Computed values

crystal	space group	theory	bulk modulus [GPa]
MnCoFe2Ni2	P2/m	GGA-PBEsol	226